[r2SCAN ΔSCF on r2SCAN+rVV10 geometries] bare α-Al2O3 (0001) substrate, surface Al atom (bonded to 5 O; 0.7 Å below the adsorbate-free surface's top heavy atom) beside reacted AlEt3 (split into C2H5Al (on O) and 2 × C2H5 (on Al)), coverage 0.73 per nm² (remark: its lab check passed, but had no case like this; other products may be lower): core-level Al 2p3/2 binding-energy shift (relative to the substrate's own line) = -0.02 eV, initial-state part of the Al 2p3/2 shift (relative to the substrate's own line) = -0.18 eV, final-state (screening) part of the Al 2p3/2 shift (relative to the substrate's own line) = 0.16 eV
[DFT-PBEsol] Sn impurity at the Σ9 (221)[1-10] symmetric tilt grain boundary in body-centered cubic Mo, one solute atom per 0.89 nm² (remark: only its sign in r2SCAN was checked against measurements): Rice-Wang change in the work of separation per solute atom (negative if embrittling) (solute left where the cleavage finds it) = -1.22 eV
[LDA on r2SCAN+rVV10 geometries] short-circuited RuO2(100)/Hf0.5Zr0.5O2(001)/RuO2(100) capacitor with a polar Pca2_1 film and O-terminated electrodes, 8 cation planes thick, ordered alloy, rutile RuO2 strained to fit the film, abrupt single-domain model, polarization counted from cubic fluorite, polarized from bottom to top, with one O moved from the film's outermost layer into the electrode at the top interface, one per 79 Å², neutral cell (remark: not checked against measurements; an energy is sensitive to spin; the moved atom left the layer that it was put in; the defect is spread over several sites; an unfinished lab check has two electrodes in the wrong order; the film became distorted at an interface): energy to move that O into the electrode = 4.34 eV
[optB88-vdW//r2SCAN+rVV10] clean (111) facet of Cu, reaction EtSH → SEt* + H* (by S-H scission; EtSH = ethanethiol), 0.88 nm² cell (remark: not checked against measurements): reaction energy (from the separated reactants to the adsorbed products, with the surface annealed) = -1.27 eV
[HSE06 on r2SCAN+rVV10 geometries] tetragonal PbTiO3 with a 180° domain wall parallel to (100), at -2% biaxial strain across the polar axis (remark: not checked against measurements): calculated band gap (of a single domain, on the supercell's k-mesh) = 3.0 eV, calculated band gap (with the walls, on the supercell's k-mesh) = 2.9 eV, valence band edge relative to a single domain's = -0.01 eV, conduction band edge relative to a single domain's = -0.06 eV
[ωB97M-V/SMD//B3LYP-D4] breaking of the Ga-N bond in a cluster model of GaN, Ga(OH)2(H2O)-NH2, on reaction with HBr in the aqueous phase, 3 further explicit waters, etchant at 1 mol/L, its parts already together, a path on which the metal first binds the new group (remark: this method missed its lab check; the change with temperature is unreliable; the metal has fewer neighbors than in many solids, so may react far more easily than its film; the metal may hold too few waters; ωB97M-V's barriers on metals are below measured ones): Gibbs energy barrier at 80 °C (largest rise from the reactants or any minimum reached first) = 39.9 kJ/mol, log10 of the Eyring rate per bond in s⁻¹ (80 °C, 1 mol/L of preassociated etchant) = 7.0
[DFT-PBEsol] clean Si(001)-2×1, band of the antisymmetric Ge-H stretch of GeH2 bonded to Ge and Si (one mode per cell) at the reacting site after the step Ge2H6(g) → Ge2H5* + H* (at neighbouring atoms of two dimers in one row (bare Si and bare Si)), 2.4 nm² cell (remark: not checked against measurements; the product may have lower forms): infrared intensity (per cell, field normal to the surface) = 1.0 km/mol
[ωB97M-V//r2SCAN+rVV10] OH-terminated amorphous InGaZnO4 (6.9 OH/nm²), reaction O-H* + O-WF5* → (O)2WF4* + HF (later ligand exchange; following O-H* + WF6 → O-WF5* + HF; the grafted W is bonded to one O and one OH of the surface), 1.16 nm² cell (remark: r2SCAN+rVV10 missed its lab check on barriers; one patch of a glass that a learned potential made): activation barrier = 1.00 eV, reverse barrier (from the adsorbed products) = 0.79 eV
[LC-ωPBE-D3(BJ)/SMD//B3LYP-D4 with no outer waters] aqueous conversion of [Zn(C6H5O)(H2O)5]⁺ (octahedral, singlet, ligand bound by 1 phenolic O) to [Zn(C6H5O)(H2O)4]⁺ (trigonal bipyramidal, singlet, ligand bound by 1 phenolic O), balanced by liquid water; ligand, in any protonation state: phenolate (remark: not checked against measurements): standard Gibbs energy change at 25 °C = -3.6 kJ/mol
[rev-vdW-DF2//r2SCAN+rVV10] α-cristobalite SiO2(101) terminated by 4.9 non-geminal single silanol groups per nm², reaction O-WF5* + H2O + H2O → O-WF4(OH)* + HF + H2O (co-reactant's ligand exchange; following O-H* + WF6 → O-WF5* + HF; the grafted W is bonded to one O of the surface), 1.63 nm² cell (remark: r2SCAN+rVV10 missed its lab check on barriers): activation barrier (from the adsorbed state) = 0.88 eV, transition-state energy (relative to the separated reactants) = -0.44 eV, reverse barrier (from the adsorbed products) = 0.87 eV, overall barrier (largest rise from any state to a later one, desorption included) = 1.38 eV
[HSE06 on r2SCAN geometries] amorphous In-Ga-Zn-O (In:Ga:Zn = 1:3:2), O atom (bonded to 2 In, 1 Ga and 1 Zn; 3.31 Å from the defect) at an O vacancy (charge 0; the missing O was bonded to 2 In, 1 Ga and 1 Zn; nearest metals In at 1.4 Å, Ga at 1.6 Å, In at 2.5 Å, Zn at 2.6 Å and Ga at 3.7 Å) (remark: such values missed their lab check; a learned potential made the glass): quadrupole coupling C_Q of ¹⁷O = -1.65 MHz
[DFT-PBEsol] B solute at the Rh(111)∥bcc-Ta(110) CSL interface, one solute atom per 0.75 nm², matched at 6:5 surface cells, rotated by 19.5°, Ta strained by -0.4% and -2.4% (remark: the same calculation in r2SCAN missed its lab check; an idealized interface, with no sites tried inside the Ta; the conductor would break within itself first): Rice-Wang change in the work of separation per solute atom (negative if embrittling) (solute on the Ta fracture surface) = 0.53 eV
[r2SCAN + Landauer transport] P occupying Si sites at the (113) twin plane in C54 TiSi2, 2.79 solute atoms per nm², with a the shortest axis and c the longest (remark: this method missed its lab check on pure metals' clean boundaries; may not be converged): specific resistance added to the clean boundary's = 0.28 fΩ m², specific resistance = 1.96 fΩ m², mean electron reflection probability = 54.0 %, Landauer conductance per area = 0.2762 ×10¹⁵ S/m²
[PBE0-D3(BJ)//ωB97X-D3(BJ)] dissociative (e,2e) reaction of gas-phase MoF leading to F⁺ and atomic Mo (remark: not checked against measurements): thermochemical threshold energy at 0 K = 22.10 eV
[a collision-limit estimate on PBE0-D3(BJ)] gas-phase reaction SnH2(CO) → SnH2 + CO (remark: not checked against measurements): log10 of an upper bound on the high-pressure rate constant in s⁻¹ (200 °C) = 10.0, log10 of an upper bound on the high-pressure rate constant in s⁻¹ (300 °C) = 11.0, log10 of an upper bound on the high-pressure rate constant in s⁻¹ (400 °C) = 11.7
[rev-vdW-DF2] bare (111) surface of Cu2O, ordered monolayer of the carboxylic acid C13H26O2 (R-COOH → RCOO* + H*, R = dodecyl, H* on a surface anion), 4.84 molecules per nm², 3 per cell (remark: this kind of calculation missed its lab check; such changes were mostly too negative; a non-stoichiometric surface may be more stable; not every molecule is bonded to the surface; protons moved, so the layer isn't quite the equation's product; includes a rearrangement of the surface): change in work function on coating (the step in the vacuum level, with no band bending) = -1.54 eV
[DFT-PBEsol] polar Pca2₁ phase of ZrO2 with 6.25 cat.% C, stress-free, one quasi-random Zr30C2O64 cell, lowest unconstrained path found for polarization reversal in 32 formula units (remark: not checked against measurements): switching barrier = 41.6 meV per formula unit
[DFT-HSE06] Te_S point defect in suspended monolayer 1T-PtS2 (remark: such sites, shapes and spins missed their lab check): net spin moment (charge -1) = 1 μB, distance from the Te atom to its nearest neighbour, Pt (charge -1) = 2.62 Å, Bader charge of the Te atom (charge -1) = 0.27 e
[optB88-vdW//rev-vdW-DF2] the reaction Ir(MeCp)(cod)(g) + 75/2 O3(g) → Ir(s) + 14 CO2(g) + 75/2 O2(g) + 19/2 H2O(g), cod: 1,5-cyclooctadiene (remark: this method missed its lab check, putting depositions too far uphill): electronic reaction energy = -129.15 eV, reaction free energy with each gas at 1 bar (200 °C) = -144.35 eV, reaction free energy with each gas at 1 bar (300 °C) = -147.65 eV, reaction free energy with each gas at 1 bar (400 °C) = -150.87 eV
[DFT-HSE06] O vacancy near the interface of monoclinic HfO2(001) on amorphous SiO2, 1.5 Å into the monoclinic HfO2 from interface 1, at a site bonded to 3 Hf (remark: one site in one model; this method missed its lab check): vertical level above valence band of monoclinic HfO2 (charge +1 to 0) = 5.04 eV, relaxation energy after the vertical transition (charge +1 to 0) = 1.05 eV, vertical level above valence band of monoclinic HfO2 (charge 0 to +1) = 2.87 eV, relaxation energy after the vertical transition (charge 0 to +1) = 1.11 eV, mass-weighted displacement ΔQ between the charge states (+1/0) = 3.8 amu^½ Å
[optB88-vdW//rev-vdW-DF2] SiH3N(C(CH3)(NCH(CH3)2))(CH(CH3)2) in the adsorbed state on (0001)-oriented cobalt (remark: the same calculation in rev-vdW-DF2 missed its lab check; some starts fell apart, so it may be short-lived): adsorption energy (negative if bound) = -0.71 eV, formation energy (against CH4(g), NH3(g), SiH4(g) and H2(g)) = 5.65 eV
[PBEsol + Boltzmann transport with a constant mean free path] Ru5Si3 [Pbam], r2SCAN structure, axes c < a < b (remark: the same calculation in r2SCAN missed its lab check; the mean Hall coefficient's sign depends on the scattering that is assumed; so anisotropic that a polycrystal's value can lie far from the mean): ordinary weak-field Hall coefficient at 295 K (negative if electron-like) (field along a) = 0.581 ×10⁻¹⁰ m³/C, ordinary weak-field Hall coefficient at 295 K (negative if electron-like) (field along b) = 1.71 ×10⁻¹⁰ m³/C, ordinary weak-field Hall coefficient at 295 K (negative if electron-like) (field along c) = -1.04 ×10⁻¹⁰ m³/C, ordinary weak-field Hall coefficient at 295 K (negative if electron-like) (averaged over directions) = 0.418 ×10⁻¹⁰ m³/C
[DFT-HSE06] zinc-blende GaP [F-43m], Mg on Ga's site next to interstitial H, in its lowest form at each charge (remark: the pair may not be bound; not checked against measurements): relaxation volume (charge -2, Fermi level at the valence band top) = 9.5 Å³, relaxation volume (charge -2, Fermi level at the conduction band bottom) = 15.8 Å³, slope of the formation energy with tensile biaxial strain in the (001) plane (charge -2, Fermi level at the valence band top, minimum over orientations) = -64 meV/%, slope of the formation energy with tensile biaxial strain in the (001) plane (charge -2, Fermi level at the valence band top, maximum over orientations) = -50 meV/%, slope of the formation energy with tensile strain under uniaxial stress along [110] (charge -2, Fermi level at the valence band top, minimum over orientations) = -45 meV/%, slope of the formation energy with tensile strain under uniaxial stress along [110] (charge -2, Fermi level at the valence band top, maximum over orientations) = -4 meV/%
[scalar-relativistic PBE0] F + Pb system (two neutral atoms in free space), lowest electronic state found, head-on collision, by centre-of-mass energy (remark: not checked against measurements): distance of closest approach (at 300 eV) = 0.744 Å, distance of closest approach (at 1000 eV) = 0.524 Å, distance of closest approach (at 3000 eV) = 0.3551 Å